Simulation summary

We ran r2SCAN meta-GGA on scheelite strontium tungsten oxide and found that its average volume per atom is 14.7 Å³ per atom. When FeGa₂Ni₅ (space group P4/mmm) is calculated with r2SCAN meta-GGA, the average volume per atom is 11.3 Å³ per atom. When Al₇Cu₁₅Ga₈Te₃₂Zn₂ (space group P1) (non-spin-polarized) is calculated with HSEsol, the average volume per atom is 26.8 Å³ per atom. When Al₂₃GdGe₆O₄₈ (space group Pm) is calculated with r2SCAN meta-GGA, the average volume per atom is 10.0 Å³ per atom.